DFT results

Crystal  Symmetry  Case  Method  Remark  Result  experimental value
spinel MgRh2O4  Fd-3m  -  hybrid DFT (HSE06)  -  E_f -1.49 eV/atom  -
zinc-blende AlP  F-43m  -  DFT (r2SCAN)  -  largest principal value of the r2SCAN BTE lattice thermal conductivity tensor at 300 K 106.58 W/(m K)  -
Y2TiNi3  R-3m  -  DFT (r2SCAN)  -  E_f -0.28 eV/atom  -
Ba3AlAs3  Cmce  -  hybrid DFT (HSE06)  -  calculated Eg (direct) 1.31 eV  -
LaMoO4  P21/c  -  hybrid DFT (HSE06)  -  calculated band gap Eg 2.12 eV  -
MgBeTe2  I-42d  temperature: 300, mass of: Mg, mass: 112.4  Boltzmann equation in r2SCAN+rVV10, with Mg's mass set to 112.4  -  share of κ_lat due to interband phonon tunnelling at 300 K (r2SCAN, Boltzmann equation, mass substitution on one element) 1.33 %; Γ_4ph/Γ_total of heat-carrying phonons at 300 K (r2SCAN, BTE, mass of one element changed) 8.6 %; mean free path above which phonons carry half of the heat at 300 K (Boltzmann transport equation, r²SCAN, altered mass for one element) 116.3 nm; r2SCAN phonon thermal conductivity in the a direction at 300 K from Boltzmann transport theory with one element's mass artificially altered 7.76 W/(m K); b-direction κph at 300 K from the Peierls–Boltzmann equation at the r²SCAN level, with one element assigned a different atomic mass 7.76 W/(m K); c-axis lattice thermal conductivity at 300 K from the Boltzmann transport equation in r2SCAN with the atomic mass of one element altered 6.49 W/(m K)  -
half-Heusler LiZnAs  F-43m  -  r2SCAN+rVV10  -  volumetric mass density 4.81 g/cm³; energy relative to the most stable decomposition products -122 meV per atom; cohesive energy 2.73 eV/atom  density 4.58 g/cm³ (zincblende)
Cu2ZnSnTe2Se2  C2  (111) slab  r2SCAN+rVV10  -  surface energy σ 0.51 J m⁻²  -
Ti6Ga2O  Fm-3m  -  DFT (r2SCAN)  -  E_f -0.95 eV/atom  -
PdSeS  P212121  (001) slab  r2SCAN+rVV10  -  surface energy σ 0.24 J m⁻²  -
CuGa3P2Se2  P-4m2  -  Boltzmann equation in r2SCAN  -  coherence fraction κC/(κP + κC) at 300 K from r2SCAN BTE calculations 0.90 %; κL anisotropy (max/min) at 300 K from the r²SCAN phonon BTE 1.82; lattice thermal conductivity along the least conductive direction at 300 K (BTE, r2SCAN) 6.89 W/(m K); mean relative phonon linewidth at 300 K (BTE, r2SCAN) 1.36 %; directionally averaged lattice contribution to the thermal conductivity at 300 K (DFT, r2SCAN) 10.64 W/(m K)  -
double perovskite Cs2NaBiCl6  -  -  DFT (r2SCAN)  -  K0 21 GPa  -
Cu3Au-type Pd3Pb  -  -  DFT (r2SCAN)  -  modulus of rigidity 50 GPa; E 134 GPa  -
La2Be2O5  C2/c  -  DFT (r2SCAN)  -  κL along a at 300 K (BTE, r2SCAN) 3.02 W/(m K); κph(300 K) parallel to b from the Peierls–Boltzmann equation at the r²SCAN level 2.61 W/(m K); c-axis lattice thermal conductivity at 300 K from the Boltzmann transport equation with r2SCAN 2.88 W/(m K); phonon mean free path at which the normalized cumulative κL reaches 0.5 (BTE with r2SCAN, T = 300 K) 3.1 nm; mean κ_lat at 300 K with no phonon–isotope scattering (r2SCAN phonon BTE) 2.84 W/(m K); proportion of heat-carrying phonon scattering due to four-phonon interactions in an r2SCAN BTE calculation at 300 K 19.4 %  thermal conductivity 5 W/(m K) (laser rod material)
Ti4GeN2  Cmcm  -  DFT (r2SCAN)  -  lowest principal value of ρe-ph at 300 K from r2SCAN with any correction for spin-orbit interaction 27.23 μΩ-cm  -
Ba5SbI4  I4/m  -  r2SCAN+rVV10  -  plasma energy along the a direction 3.35 eV; plasma frequency along the b axis 3.35 eV; plasma frequency along the c axis 3.92 eV; maximum directional plasma frequency ωp,max 3.92 eV  -
InAsSe  Pnma  -  strained cells' stresses (r2SCAN+rVV10)  -  longitudinal modulus used as AMSET input 40 GPa  -
ZnTi4N3  P63/mmc  -  DFT (r2SCAN)  -  E_f -1.56 eV/atom  -
VP6O12  R-3  -  r2SCAN, with independent particles  -  imaginary refractive index k of the film at 365 nm 0.73; film RI at 365 nm 2.38  -
HfGeTe4  Cmc21  -  r2SCAN+rVV10  -  net spin moment 0.00 μ_B/atom  -
Li7Nb8O24  P1  -  DFT (r2SCAN)  -  E_f -2.73 eV/atom  -
Pb4BiFeTi4O15  Cmm2  -  r2SCAN+U  -  calculated band gap Eg 2.40 eV  -
CdSbP  P3m1  -  optB86b-vdW  -  volumetric mass density 6.32 g/cm³; energy relative to the most stable decomposition products 157 meV per atom; DOS(EF) 0.36 per eV per atom  -
Sn2SeS  P21/m  -  DFT (r2SCAN)  -  volumetric mass density 5.44 g/cm³; energy relative to the most stable decomposition products 23 meV per atom; cohesive energy 3.45 eV/atom  -
NiV2O6  P42/mnm  -  r2SCAN+U  -  net spin moment 0.00 μ_B/atom  -
Y4BSe3  Cmmm  -  anisotropic Eliashberg theory in r2SCAN  -  anisotropic Migdal–Eliashberg critical temperature Tc (r²SCAN, SOC-corrected where applicable) 0.0 K  -
HfTi3C4  Pm-3m  -  DFT (r2SCAN)  -  modulus of rigidity 190 GPa; E 456 GPa  -
Sc2AlSi2  P4/mbm  -  r2SCAN+rVV10  -  modulus of rigidity 82 GPa; E 197 GPa  -
Tb3InC  Pm-3m  -  DFT (r2SCAN)  4f moments left out  net spin moment 0.00 μ_B/atom  -
ScInS3  I41/amd  -  an optimally tuned hybrid (PBE-based, with a spin-orbit correction)  -  calculated difference between the minimum direct gap and the fundamental gap with the optimally tuned hybrid functional 0.00 eV  -
Li2CaGeO4  I-42m  temperature: 300  hybrid DFT (HSE06)  -  HSE06 lattice thermal conductivity κ_lat in the c direction at 300 K from the phonon Boltzmann equation 4.65 W/(m K)  -
SmTh3Sn12  P4/mmm  -  r2SCAN, from the optical spectrum  -  intraband plasma frequency 6.28 eV  -